Relaxed structures from a DFT study of interstitial H in amorphous SnO2

They can include metastable forms and reference structures, such as a clean host or a free molecule. Learned potentials proposed many of the starting structures, and made any amorphous part.

A periodic cell (HO104Sn52, charge +1), relaxed in r2SCAN:
157
Lattice="12.7129 0 0 0 12.7129 0 0 0 12.7129" pbc="T T T"
O 3.092 5.044 0.057
O 11.103 11.929 0.068
O 11.114 7.018 0.191
O 11.094 2.243 0.384
O 3.373 8.334 0.383
Sn 9.866 0.716 0.505
O 8.665 8.471 0.502
Sn 0.974 5.286 0.576
O 0.346 8.653 0.718
Sn 12.381 10.602 0.807
O 8.395 11.687 0.783
Sn 3.596 3.2 0.911
O 3.792 11.203 0.878
O 5.931 9.723 1.049
O 8.071 1.59 1.073
O 1.528 3.393 1.056
Sn 7.713 3.543 1.315
O 5.625 3.274 1.5
O 6.474 6.585 1.487
Sn 2.244 12.309 1.522
O 0.594 0.597 1.564
Sn 12.596 2.447 1.61
Sn 10.154 8.063 1.776
O 9.325 6.151 1.905
Sn 1.962 8.595 1.878
O 12.198 4.542 2.032
O 1.737 6.467 2.111
O 1.24 10.597 2.122
O 3.274 1.538 2.219
O 10.983 9.932 2.221
O 9.521 3.508 2.415
Sn 7.845 12.511 2.523
O 9.955 0.319 2.562
Sn 4.849 10.672 2.556
O 3.682 4.633 2.66
O 5.918 12.366 2.672
O 3.569 9.096 3.049
O 7.217 4.493 3.102
Sn 7.665 6.605 3.073
Sn 10.617 5.182 3.181
O 11.348 7.102 3.238
O 8.57 8.448 3.156
O 3.271 11.864 3.338
O 12.02 2.073 3.464
Sn 5.318 3.963 3.499
Sn 9.914 2.073 3.716
O 1.141 8.472 3.732
O 8.642 11.031 3.816
O 7.954 1.217 3.941
Sn 2.284 5.512 3.902
Sn 10.702 10.97 4.004
Sn 3.736 0.884 4.119
O 12.394 11.916 4.185
O 5.726 10.146 4.289
O 5.258 2.18 4.366
O 6.487 7.567 4.426
H 7.808 3.67 4.528
O 9.02 5.966 4.482
Sn 7.574 9.441 4.632
O 10.604 3.863 4.761
O 0.588 5.8 4.847
O 2.793 3.861 4.936
Sn 12.445 7.608 4.888
Sn 2.681 8.876 4.933
O 3.431 6.939 4.968
Sn 12.669 0.946 5.055
O 11.299 9.283 5.079
O 2.008 1.268 5.209
O 10.578 1.159 5.298
O 5.617 4.837 5.289
O 7.88 3.151 5.367
O 5.07 0.026 5.63
Sn 6.737 1.256 5.58
O 3.149 10.523 5.8
Sn 5.321 6.774 5.894
O 8.808 8.604 5.997
O 10.137 11.286 6.084
O 12.653 2.743 6.227
Sn 5.049 10.742 6.209
O 1.141 8.496 6.257
Sn 9.063 6.64 6.364
O 11.172 6.771 6.365
O 7.06 10.645 6.372
Sn 1.913 3.055 6.498
O 8.084 0.321 6.742
Sn 10.931 3.749 6.748
O 5.193 8.63 6.684
O 7.128 6.288 6.758
Sn 7.135 4.284 6.851
Sn 10.393 9.497 6.909
O 12.221 0.191 7.026
Sn 10.118 0.367 7.022
O 9.21 4.767 7.116
O 6.177 2.431 7.16
O 1.796 4.617 7.631
O 4.519 5.918 7.599
O 9.93 2.285 7.747
O 2.006 1.85 8.116
O 11.825 8.92 8.146
Sn 7.837 11.369 8.121
Sn 2.588 6.255 8.191
O 3.055 8.253 8.2
Sn 1.185 9.136 8.224
O 4.58 10.742 8.247
O 11.776 4.729 8.345
O 9.496 7.376 8.307
Sn 11.533 6.801 8.404
O 9.258 9.978 8.46
O 1.528 11.122 8.488
O 0.803 7.063 8.599
Sn 0.486 0.531 8.712
O 6.869 4.303 8.82
Sn 4.993 8.738 8.767
O 9.584 12.538 8.877
O 6.799 9.776 9.045
O 6.636 12.678 8.984
O 6.353 7.246 9.133
Sn 6.116 2.205 9.177
Sn 5.407 5.45 9.548
O 4.468 1.018 9.591
O 11.829 1.882 9.559
O 4.591 3.5 9.676
Sn 8.144 8.371 9.702
Sn 9.647 1.937 9.796
O 12.206 11.793 9.904
Sn 5.05 11.859 9.87
O 3.449 5.956 9.96
O 7.749 2.204 10.226
Sn 2.925 2.253 10.203
Sn 12.313 3.749 10.159
O 1.705 0.544 10.302
O 1.07 9.167 10.331
O 11.412 6.753 10.381
O 1.508 3.617 10.466
O 10.25 3.836 10.484
Sn 1.465 11.19 10.557
O 4.27 8.478 10.72
O 3.473 11.051 10.823
Sn 10.522 11.36 10.839
O 8.69 6.716 10.93
O 8.848 10.264 10.912
O 9.669 0.537 11.239
O 6.874 8.53 11.443
O 5.978 11.102 11.5
O 5.559 5.952 11.556
Sn 12.533 8.008 11.557
Sn 10.205 5.545 11.731
O 11.483 9.722 11.741
Sn 3.535 6.742 11.796
O 1.369 6.714 11.875
O 12.145 4.68 11.985
O 3.573 2.022 12.074
Sn 4.484 9.868 12.206
Sn 7.27 6.786 12.426
Sn 7.615 10.102 12.541
O 1.23 11.406 12.477
O 8.31 4.803 12.583

A periodic cell (HO104Sn52, charge +1), relaxed in HSE06:
157
Lattice="12.7129 0 0 0 12.7129 0 0 0 12.7129" pbc="T T T"
O 3.099 5.058 0.08
O 11.085 11.922 0.102
O 11.096 7.03 0.183
O 11.116 2.236 0.415
O 3.365 8.337 0.375
Sn 9.866 0.737 0.504
O 8.662 8.489 0.517
Sn 0.976 5.292 0.589
O 0.358 8.651 0.718
Sn 12.381 10.59 0.804
O 8.377 11.699 0.773
Sn 3.597 3.21 0.926
O 3.787 11.204 0.874
O 5.92 9.734 1.018
O 8.082 1.62 1.057
O 1.527 3.41 1.066
Sn 7.716 3.557 1.318
O 5.627 3.293 1.505
O 6.506 6.605 1.481
Sn 2.243 12.291 1.525
O 0.638 0.624 1.567
Sn 12.611 2.453 1.629
Sn 10.148 8.059 1.782
O 9.332 6.157 1.924
Sn 1.964 8.588 1.879
O 12.192 4.544 2.036
O 1.745 6.462 2.124
O 1.236 10.593 2.107
O 3.288 1.56 2.228
O 10.998 9.911 2.232
O 9.506 3.515 2.441
O 9.936 0.346 2.545
Sn 4.859 10.672 2.546
Sn 7.871 12.498 2.529
O 3.689 4.624 2.69
O 5.955 12.332 2.655
O 3.56 9.115 3.04
O 7.206 4.507 3.094
Sn 7.67 6.609 3.078
Sn 10.614 5.181 3.189
O 8.571 8.443 3.164
O 11.34 7.097 3.256
O 3.293 11.887 3.316
O 12.014 2.063 3.467
Sn 5.327 3.954 3.505
Sn 9.916 2.07 3.712
O 1.145 8.473 3.732
O 8.675 11.016 3.817
O 7.955 1.204 3.947
Sn 2.303 5.517 3.916
Sn 10.721 10.927 4.025
Sn 3.715 0.901 4.119
O 12.364 11.936 4.189
O 5.744 10.137 4.275
O 5.247 2.176 4.37
O 6.501 7.559 4.438
H 7.804 3.673 4.525
O 9.018 5.967 4.485
Sn 7.583 9.435 4.632
O 10.608 3.866 4.765
O 0.613 5.822 4.847
Sn 12.453 7.604 4.892
Sn 2.683 8.87 4.925
O 2.766 3.866 4.954
O 3.449 6.95 4.953
Sn 12.655 0.953 5.067
O 11.312 9.271 5.101
O 1.991 1.276 5.199
O 10.57 1.173 5.304
O 5.608 4.838 5.292
O 7.854 3.153 5.359
O 5.077 0.014 5.608
Sn 6.732 1.245 5.574
O 3.175 10.508 5.772
Sn 5.326 6.773 5.901
O 8.824 8.595 5.986
O 10.163 11.276 6.093
O 12.64 2.753 6.225
Sn 5.059 10.731 6.197
O 1.154 8.499 6.254
Sn 9.065 6.633 6.361
O 11.169 6.769 6.372
O 7.059 10.622 6.372
Sn 1.888 3.066 6.507
O 8.078 0.296 6.719
O 7.132 6.277 6.749
O 5.178 8.62 6.689
Sn 10.918 3.745 6.751
Sn 7.127 4.281 6.842
Sn 10.384 9.49 6.92
O 12.209 0.216 7.037
Sn 10.104 0.361 7.013
O 9.201 4.76 7.1
O 6.194 2.419 7.156
O 1.815 4.627 7.629
O 4.512 5.933 7.608
O 9.937 2.279 7.745
O 1.988 1.85 8.104
O 11.821 8.903 8.128
Sn 7.83 11.362 8.12
Sn 2.59 6.254 8.214
O 3.048 8.245 8.23
Sn 1.178 9.12 8.225
O 4.591 10.73 8.238
O 9.489 7.371 8.305
O 11.758 4.727 8.351
Sn 11.531 6.798 8.402
O 9.24 9.971 8.452
O 1.495 11.095 8.495
O 0.799 7.059 8.579
Sn 0.47 0.545 8.721
O 6.838 4.302 8.799
Sn 4.991 8.733 8.768
O 9.565 12.55 8.862
O 6.802 9.755 9.031
O 6.614 12.657 8.961
O 6.342 7.241 9.132
Sn 6.105 2.205 9.164
Sn 5.401 5.449 9.549
O 4.476 1.019 9.613
O 11.823 1.891 9.557
O 4.586 3.493 9.666
Sn 8.132 8.355 9.687
Sn 9.647 1.928 9.782
O 12.196 11.809 9.924
Sn 5.035 11.853 9.856
O 3.453 5.957 9.976
Sn 2.925 2.25 10.209
O 7.75 2.191 10.176
Sn 12.3 3.748 10.164
O 1.714 0.532 10.277
O 1.044 9.162 10.33
O 1.488 3.587 10.441
O 11.416 6.766 10.377
O 10.252 3.825 10.5
Sn 1.45 11.182 10.552
O 4.29 8.475 10.73
O 3.46 11.041 10.809
O 8.7 6.718 10.934
O 8.865 10.286 10.919
Sn 10.532 11.366 10.88
O 9.706 0.553 11.239
O 6.914 8.529 11.429
O 5.568 5.966 11.549
O 5.964 11.085 11.469
Sn 12.532 8.005 11.567
Sn 10.211 5.554 11.722
Sn 3.544 6.742 11.807
O 11.498 9.727 11.757
O 1.367 6.714 11.896
O 12.147 4.701 11.976
O 3.566 2.063 12.075
Sn 4.473 9.876 12.198
Sn 7.283 6.796 12.422
Sn 7.617 10.109 12.528
O 1.212 11.412 12.469
O 8.328 4.82 12.603

A periodic cell (HO104Sn52, charge -1), relaxed in r2SCAN:
157
Lattice="12.7129 0 0 0 12.7129 0 0 0 12.7129" pbc="T T T"
O 3.086 5.038 0.099
O 11.091 11.972 0.085
O 11.124 7.038 0.209
O 3.357 8.323 0.397
Sn 9.864 0.773 0.509
O 11.112 2.285 0.453
O 8.704 8.52 0.492
Sn 0.96 5.279 0.621
O 0.343 8.685 0.739
O 8.372 11.709 0.755
Sn 12.35 10.634 0.853
O 3.746 11.183 0.891
Sn 3.598 3.202 1.001
O 5.921 9.715 1.041
O 8.084 1.64 1.053
O 1.518 3.404 1.174
Sn 7.757 3.564 1.367
O 6.456 6.753 1.449
O 5.647 3.197 1.546
Sn 2.224 12.349 1.545
O 0.571 0.647 1.81
Sn 12.547 2.5 1.759
Sn 10.166 8.116 1.804
O 9.335 6.192 1.911
Sn 1.957 8.614 1.9
O 12.17 4.586 2.045
O 1.25 10.617 2.103
O 3.263 1.494 2.231
O 1.743 6.472 2.159
O 10.967 9.994 2.263
O 9.909 0.327 2.525
Sn 7.833 12.429 2.524
O 9.522 3.508 2.599
Sn 4.832 10.653 2.563
O 5.9 12.332 2.587
O 3.759 4.609 2.727
O 7.169 4.648 2.98
Sn 7.645 6.662 3.042
O 3.565 9.093 3.068
Sn 10.593 5.225 3.246
O 11.377 7.145 3.222
O 8.569 8.483 3.16
O 3.258 11.839 3.348
O 11.885 2.157 3.617
Sn 5.426 3.903 3.553
O 1.111 8.561 3.737
Sn 9.749 1.945 3.837
Sn 2.365 5.542 3.936
O 8.659 11.03 3.864
O 7.858 1.094 3.952
Sn 10.709 11.051 4.132
Sn 3.695 0.847 4.152
O 12.539 11.776 4.196
O 5.752 10.171 4.295
O 5.154 2.15 4.407
O 6.483 7.594 4.426
O 8.965 5.97 4.465
Sn 7.589 9.442 4.673
O 2.622 3.808 4.894
Sn 12.429 7.648 4.885
Sn 12.665 0.841 5.022
O 11.334 4.793 5.017
O 3.492 7.015 4.965
Sn 2.638 8.904 4.965
O 10.543 0.534 5.065
O 0.907 6.09 5.111
O 11.256 9.304 5.069
O 1.981 1.215 5.228
H 9.815 2.864 5.329
O 7.56 3.067 5.305
O 5.467 4.86 5.302
Sn 6.693 1.272 5.649
O 5.061 12.707 5.639
O 3.166 10.546 5.796
Sn 5.327 6.802 5.897
O 8.742 8.527 6.037
Sn 5.059 10.738 6.226
O 12.578 2.591 6.253
O 1.072 8.671 6.284
O 10.04 11.128 6.261
Sn 9.028 6.558 6.363
O 7.064 10.631 6.406
Sn 1.827 3.019 6.496
O 11.101 7.114 6.453
Sn 10.915 3.758 6.639
O 7.089 6.229 6.748
O 5.197 8.642 6.715
O 8.08 0.317 6.787
Sn 7.032 4.208 6.772
Sn 10.392 9.314 6.947
O 12.207 0.111 7.03
Sn 10.121 0.296 7.006
O 9.155 4.68 7.055
O 5.957 2.366 7.232
O 4.489 5.943 7.607
O 9.989 2.214 7.719
O 1.845 4.524 7.718
O 1.99 1.813 8.106
Sn 2.557 6.239 8.172
O 3.019 8.253 8.209
Sn 7.869 11.329 8.153
O 11.751 4.73 8.306
O 9.444 7.233 8.35
O 11.791 8.947 8.32
Sn 1.149 9.156 8.265
O 4.524 10.745 8.253
Sn 11.507 6.786 8.448
O 9.174 9.798 8.489
O 1.518 11.14 8.534
O 0.784 7.054 8.572
Sn 0.485 0.516 8.705
O 6.814 4.286 8.766
Sn 4.954 8.739 8.781
O 9.602 12.443 8.886
O 6.639 12.647 8.999
O 6.328 7.24 9.122
O 6.731 9.791 9.088
Sn 6.095 2.194 9.206
Sn 5.379 5.437 9.533
O 11.846 1.889 9.566
O 4.476 1.003 9.699
Sn 8.106 8.334 9.659
Sn 9.665 1.957 9.758
O 4.583 3.493 9.768
Sn 5.056 11.829 9.874
O 12.212 11.815 9.944
O 3.423 5.968 9.961
Sn 12.313 3.765 10.14
O 7.768 2.215 10.192
O 1.699 0.561 10.316
Sn 2.921 2.249 10.264
O 11.432 6.741 10.418
O 1.085 9.177 10.385
O 1.5 3.618 10.493
O 10.257 3.849 10.479
Sn 1.453 11.217 10.605
O 4.269 8.468 10.744
O 3.458 11.041 10.842
O 8.704 6.707 10.945
O 8.824 10.363 10.912
Sn 10.514 11.399 10.857
O 9.707 0.604 11.234
O 6.906 8.529 11.418
O 5.558 5.947 11.544
O 5.957 11.101 11.525
Sn 12.523 8.027 11.595
Sn 10.221 5.548 11.767
Sn 3.523 6.726 11.81
O 11.481 9.754 11.771
O 1.357 6.715 11.92
O 12.149 4.676 11.993
O 3.507 2.029 12.154
Sn 4.466 9.866 12.228
Sn 7.278 6.791 12.409
Sn 7.614 10.112 12.525
O 1.165 11.544 12.511
O 8.341 4.805 12.612

A periodic cell (HO104Sn52, charge -1), relaxed in HSE06:
157
Lattice="12.7129 0 0 0 12.7129 0 0 0 12.7129" pbc="T T T"
O 3.095 5.051 0.121
O 11.075 11.974 0.121
O 11.105 7.054 0.199
O 3.348 8.33 0.39
Sn 9.864 0.803 0.511
O 11.141 2.28 0.479
O 8.709 8.551 0.501
Sn 0.966 5.284 0.634
O 0.352 8.686 0.742
O 8.352 11.725 0.756
Sn 12.352 10.631 0.854
O 3.747 11.188 0.89
O 8.103 1.691 1.015
Sn 3.605 3.21 1.025
O 5.913 9.726 1.008
O 1.523 3.421 1.187
Sn 7.767 3.59 1.369
O 6.492 6.778 1.436
O 5.652 3.209 1.561
Sn 2.227 12.338 1.552
O 0.606 0.664 1.799
Sn 12.565 2.502 1.776
Sn 10.158 8.12 1.808
O 9.342 6.207 1.928
Sn 1.958 8.61 1.902
O 12.17 4.589 2.045
O 1.251 10.615 2.092
O 3.269 1.496 2.234
O 1.758 6.468 2.167
O 10.983 9.981 2.275
O 9.887 0.355 2.515
Sn 7.863 12.4 2.547
O 9.512 3.522 2.618
Sn 4.843 10.649 2.554
O 5.941 12.292 2.581
O 3.769 4.589 2.757
O 7.153 4.671 2.965
Sn 7.649 6.671 3.043
O 3.56 9.105 3.059
Sn 10.595 5.231 3.247
O 11.367 7.152 3.235
O 8.562 8.486 3.165
O 3.282 11.851 3.335
O 11.883 2.138 3.614
Sn 5.444 3.889 3.57
O 1.12 8.561 3.74
Sn 9.747 1.948 3.836
Sn 2.378 5.539 3.942
O 8.693 11.011 3.875
O 7.861 1.081 3.955
Sn 3.671 0.855 4.154
Sn 10.729 11.017 4.158
O 12.523 11.79 4.205
O 5.767 10.16 4.289
O 5.135 2.14 4.41
O 6.492 7.586 4.439
O 8.966 5.979 4.46
Sn 7.593 9.432 4.679
O 2.596 3.812 4.906
Sn 12.438 7.644 4.886
Sn 12.646 0.845 5.037
O 11.3 4.761 5.015
O 3.499 7.015 4.956
Sn 2.645 8.892 4.957
O 10.539 0.54 5.073
O 0.894 6.083 5.067
O 11.277 9.292 5.097
O 1.959 1.221 5.213
H 9.766 2.849 5.333
O 7.502 3.072 5.28
O 5.454 4.863 5.309
Sn 6.687 1.261 5.641
O 5.066 12.695 5.626
O 3.192 10.521 5.778
Sn 5.328 6.798 5.906
O 8.76 8.515 6.025
O 12.563 2.602 6.246
Sn 5.072 10.729 6.22
O 1.099 8.649 6.286
O 10.072 11.119 6.266
Sn 9.033 6.545 6.352
O 7.067 10.607 6.415
Sn 1.8 3.03 6.498
O 11.103 7.09 6.452
Sn 10.903 3.754 6.646
O 7.094 6.217 6.735
O 5.18 8.63 6.723
O 8.069 0.294 6.768
Sn 7.019 4.204 6.762
O 12.194 0.136 7.044
Sn 10.103 0.291 7
O 9.14 4.666 7.035
Sn 10.381 9.305 6.957
O 5.98 2.349 7.234
O 4.48 5.952 7.62
O 9.991 2.208 7.717
O 1.846 4.552 7.687
O 1.965 1.815 8.085
Sn 2.56 6.237 8.203
O 3.016 8.243 8.249
O 4.536 10.735 8.249
Sn 7.864 11.319 8.168
O 11.733 4.728 8.318
O 9.442 7.222 8.335
O 11.792 8.927 8.294
Sn 1.147 9.14 8.266
Sn 11.51 6.784 8.443
O 9.16 9.78 8.492
O 1.487 11.115 8.542
O 0.784 7.049 8.564
Sn 0.473 0.532 8.711
O 6.784 4.285 8.747
Sn 4.951 8.736 8.785
O 9.582 12.451 8.871
O 6.619 12.624 8.987
O 6.314 7.229 9.117
O 6.735 9.762 9.069
Sn 6.085 2.193 9.199
Sn 5.373 5.433 9.538
O 11.842 1.901 9.558
Sn 8.088 8.297 9.623
O 4.481 1.006 9.719
Sn 9.666 1.957 9.747
O 4.58 3.485 9.764
Sn 5.037 11.827 9.864
O 3.428 5.964 9.982
O 12.206 11.837 9.962
O 7.77 2.204 10.145
Sn 12.303 3.763 10.148
O 1.712 0.553 10.291
Sn 2.924 2.247 10.284
O 11.434 6.763 10.411
O 1.058 9.176 10.383
O 1.488 3.593 10.457
O 10.261 3.842 10.493
Sn 1.438 11.212 10.6
O 4.293 8.465 10.757
O 3.443 11.032 10.831
O 8.713 6.706 10.937
O 8.833 10.435 10.919
Sn 10.528 11.421 10.9
O 9.752 0.633 11.235
O 6.96 8.534 11.393
O 5.57 5.964 11.537
O 5.941 11.083 11.493
Sn 12.521 8.029 11.607
Sn 10.229 5.562 11.755
Sn 3.532 6.727 11.826
O 11.497 9.768 11.788
O 1.355 6.717 11.944
O 12.154 4.699 11.98
O 3.507 2.069 12.164
Sn 4.455 9.876 12.223
Sn 7.295 6.807 12.398
Sn 7.62 10.13 12.505
O 1.158 11.541 12.505
O 8.362 4.836 12.63

A periodic cell (HO104Sn52, charge +1), relaxed in r2SCAN:
157
Lattice="12.7129 0 0 0 12.7129 0 0 0 12.7129" pbc="T T T"
O 3.092 5.029 0.032
O 11.103 11.938 0.09
O 11.123 7.03 0.18
O 11.106 2.234 0.391
O 3.386 8.331 0.396
Sn 9.856 0.72 0.525
O 8.698 8.513 0.508
Sn 0.983 5.286 0.604
O 0.354 8.661 0.729
Sn 12.403 10.622 0.824
O 8.381 11.737 0.848
Sn 3.579 3.186 0.914
O 3.823 11.212 0.886
O 1.516 3.382 1.046
O 8.074 1.624 1.091
O 5.96 9.737 1.073
Sn 7.775 3.58 1.311
O 5.652 3.269 1.415
O 6.492 6.682 1.504
Sn 2.282 12.329 1.519
O 0.61 0.586 1.596
Sn 12.597 2.436 1.631
Sn 10.185 8.082 1.787
O 9.345 6.176 1.896
Sn 1.973 8.601 1.885
O 12.22 4.544 2.059
O 1.767 6.47 2.133
O 1.276 10.609 2.118
O 3.303 1.526 2.231
O 11.004 9.949 2.238
O 9.573 3.526 2.414
O 9.937 0.374 2.593
O 3.661 4.575 2.629
Sn 4.877 10.69 2.573
Sn 7.848 12.607 2.599
O 5.919 12.417 2.704
O 7.229 4.558 3.03
Sn 7.699 6.626 3.076
O 3.576 9.113 3.061
Sn 10.623 5.186 3.19
O 11.387 7.093 3.22
O 8.623 8.475 3.177
O 3.3 11.86 3.346
Sn 5.374 3.942 3.363
O 12.042 2.067 3.491
O 1.104 8.507 3.723
Sn 9.916 2.116 3.771
Sn 2.317 5.498 3.922
O 8.652 11.078 3.853
O 7.964 1.351 4.031
Sn 10.702 10.952 4.039
Sn 3.828 0.872 4.114
O 12.416 11.857 4.2
O 5.759 10.174 4.308
O 5.276 2.246 4.387
O 6.504 7.631 4.375
O 9.069 5.984 4.468
Sn 7.611 9.465 4.651
O 10.613 3.849 4.802
O 2.748 3.814 4.909
O 0.625 5.814 4.883
Sn 12.438 7.596 4.894
Sn 2.63 8.96 4.917
Sn 0.002 0.896 5.039
O 3.384 7.017 4.992
O 5.311 4.975 5.076
O 11.247 9.239 5.083
O 2.07 1.199 5.214
O 10.611 1.089 5.287
O 5.146 0.044 5.609
Sn 6.756 1.393 5.717
Sn 5.299 6.909 5.802
O 3.185 10.552 5.825
O 7.641 3.224 5.89
O 8.751 8.521 6.036
O 10.12 11.225 6.141
O 0.042 2.683 6.208
O 1.109 8.565 6.244
Sn 5.088 10.785 6.224
Sn 8.984 6.522 6.383
O 11.149 6.741 6.363
O 7.1 10.658 6.407
Sn 2.019 2.948 6.503
H 8.714 3.996 6.627
O 7.044 6.144 6.622
O 5.252 8.668 6.714
O 8.087 0.362 6.829
Sn 11.118 3.698 6.759
Sn 6.219 4.278 6.788
Sn 10.355 9.401 6.924
O 12.251 0.158 7.028
Sn 10.142 0.332 7.026
O 9.351 4.65 7.102
O 5.567 2.334 7.233
O 4.604 5.742 7.497
O 1.91 4.502 7.662
O 10.074 2.244 7.753
O 2.041 1.784 8.143
O 3.101 8.173 8.15
Sn 2.644 6.18 8.155
O 11.815 8.864 8.159
Sn 1.198 9.08 8.225
Sn 7.863 11.363 8.169
O 9.469 7.26 8.295
O 4.575 10.738 8.257
O 11.867 4.701 8.362
Sn 11.55 6.765 8.388
O 0.844 7.005 8.523
O 9.229 9.879 8.495
O 1.55 11.057 8.499
Sn 0.5 0.501 8.723
O 6.779 4.256 8.72
Sn 4.998 8.736 8.789
O 9.613 12.475 8.888
O 6.634 12.669 9.01
O 6.353 7.214 9.118
O 6.781 9.778 9.081
Sn 6.087 2.18 9.206
O 11.87 1.86 9.613
O 4.474 0.991 9.694
Sn 5.472 5.415 9.681
Sn 8.138 8.357 9.693
Sn 9.678 1.949 9.786
O 4.623 3.482 9.874
O 3.523 5.983 9.931
Sn 5.056 11.833 9.892
O 12.224 11.762 9.899
O 7.775 2.234 10.167
Sn 12.346 3.727 10.202
O 1.711 0.5 10.316
Sn 2.926 2.207 10.264
O 1.087 9.113 10.328
O 11.438 6.742 10.368
O 1.543 3.611 10.482
O 10.278 3.846 10.472
Sn 1.478 11.146 10.56
O 4.285 8.468 10.735
O 3.484 11.008 10.837
O 8.705 6.742 10.935
O 8.845 10.34 10.93
Sn 10.539 11.383 10.855
O 9.683 0.566 11.245
O 6.901 8.562 11.452
O 5.987 11.114 11.532
O 5.59 5.983 11.628
Sn 12.531 8.009 11.571
Sn 10.225 5.554 11.72
O 11.503 9.737 11.748
Sn 3.525 6.745 11.8
O 1.374 6.712 11.89
O 12.156 4.683 12.005
O 3.485 1.924 12.151
Sn 4.51 9.86 12.232
Sn 7.32 6.851 12.466
O 1.242 11.406 12.475
O 8.348 4.833 12.568
Sn 7.638 10.154 12.562

A periodic cell (HO104Sn52, charge +1), relaxed in HSE06:
157
Lattice="12.7129 0 0 0 12.7129 0 0 0 12.7129" pbc="T T T"
O 3.097 5.043 0.055
O 11.09 11.937 0.118
O 11.105 7.045 0.169
O 11.122 2.232 0.428
O 3.375 8.338 0.389
Sn 9.856 0.74 0.526
O 8.698 8.536 0.516
Sn 0.985 5.293 0.617
O 0.363 8.661 0.726
Sn 12.402 10.613 0.812
O 8.37 11.752 0.838
Sn 3.579 3.195 0.935
O 3.817 11.216 0.885
O 5.95 9.752 1.037
O 8.085 1.652 1.076
O 1.518 3.404 1.07
Sn 7.774 3.592 1.313
O 5.649 3.278 1.429
O 6.523 6.715 1.492
Sn 2.281 12.317 1.53
O 0.65 0.614 1.583
Sn 12.61 2.443 1.65
Sn 10.177 8.082 1.789
O 9.352 6.188 1.909
Sn 1.971 8.601 1.887
O 12.209 4.549 2.057
O 1.774 6.468 2.142
O 1.268 10.61 2.103
O 3.313 1.538 2.244
O 11.019 9.929 2.244
O 9.551 3.537 2.441
O 9.922 0.401 2.581
Sn 4.889 10.69 2.562
Sn 7.873 12.593 2.603
O 3.672 4.571 2.655
O 5.958 12.381 2.689
O 7.207 4.582 3.01
O 3.568 9.133 3.049
Sn 7.702 6.633 3.074
Sn 10.618 5.188 3.193
O 11.376 7.091 3.238
O 8.623 8.471 3.183
O 3.322 11.876 3.331
Sn 5.379 3.931 3.378
O 12.036 2.051 3.493
O 1.114 8.51 3.725
Sn 9.916 2.115 3.768
Sn 2.338 5.504 3.93
O 8.686 11.061 3.854
O 7.968 1.334 4.035
Sn 3.804 0.882 4.124
Sn 10.721 10.909 4.054
O 12.383 11.882 4.21
O 5.777 10.163 4.296
O 5.269 2.234 4.388
O 6.523 7.619 4.396
O 9.061 5.979 4.464
Sn 7.621 9.46 4.652
O 10.626 3.851 4.797
O 2.735 3.825 4.928
O 0.654 5.834 4.876
Sn 12.45 7.591 4.897
Sn 2.642 8.944 4.91
O 3.414 7.021 4.968
Sn 12.694 0.906 5.058
O 5.32 4.962 5.092
O 11.269 9.232 5.106
O 2.048 1.214 5.208
O 10.602 1.128 5.311
O 5.147 0.035 5.596
Sn 6.754 1.383 5.713
Sn 5.311 6.897 5.813
O 3.213 10.531 5.797
O 7.624 3.214 5.883
O 8.775 8.515 6.022
O 10.143 11.218 6.149
O 0.028 2.695 6.208
O 1.131 8.553 6.243
Sn 5.101 10.774 6.214
Sn 8.989 6.518 6.371
O 11.151 6.737 6.365
O 7.101 10.634 6.412
Sn 1.993 2.964 6.506
H 8.707 3.994 6.589
O 7.052 6.133 6.627
O 5.231 8.651 6.718
O 8.076 0.338 6.813
Sn 11.098 3.684 6.759
Sn 6.228 4.272 6.797
Sn 10.351 9.401 6.932
O 12.235 0.185 7.045
Sn 10.119 0.326 7.024
O 9.341 4.639 7.067
O 5.589 2.328 7.24
O 4.598 5.745 7.502
O 1.917 4.519 7.652
O 10.068 2.237 7.765
O 2.021 1.793 8.129
O 11.811 8.844 8.138
Sn 2.648 6.177 8.178
O 3.096 8.159 8.182
Sn 1.192 9.06 8.225
O 4.585 10.725 8.249
Sn 7.859 11.346 8.182
O 9.459 7.234 8.287
O 11.843 4.694 8.362
Sn 11.548 6.758 8.382
O 0.841 6.996 8.51
O 9.21 9.848 8.494
O 1.522 11.022 8.503
Sn 0.482 0.529 8.734
O 6.754 4.256 8.727
Sn 4.993 8.73 8.791
O 9.593 12.467 8.874
O 6.612 12.643 8.993
O 6.334 7.2 9.118
O 6.783 9.745 9.062
Sn 6.074 2.174 9.205
O 11.866 1.88 9.61
O 4.477 0.99 9.716
Sn 5.461 5.407 9.691
Sn 8.116 8.31 9.654
Sn 9.676 1.959 9.783
O 4.614 3.472 9.867
O 3.524 5.979 9.95
Sn 5.035 11.826 9.877
O 12.218 11.788 9.914
O 7.772 2.212 10.128
Sn 12.338 3.737 10.203
O 1.723 0.49 10.288
Sn 2.924 2.204 10.276
O 1.061 9.107 10.325
O 11.443 6.751 10.36
O 1.527 3.585 10.459
O 10.28 3.845 10.487
Sn 1.46 11.139 10.55
O 4.306 8.464 10.747
O 3.468 10.997 10.822
O 8.713 6.736 10.932
O 8.853 10.407 10.937
Sn 10.55 11.403 10.887
O 9.731 0.599 11.244
O 6.953 8.562 11.424
O 5.969 11.094 11.498
O 5.599 5.997 11.622
Sn 12.528 8.008 11.577
Sn 10.23 5.564 11.714
Sn 3.531 6.747 11.815
O 11.517 9.747 11.755
O 1.372 6.714 11.91
O 12.159 4.703 11.995
O 3.479 1.965 12.157
Sn 4.494 9.87 12.226
Sn 7.336 6.868 12.458
Sn 7.642 10.167 12.538
O 1.228 11.407 12.462
O 8.365 4.85 12.589
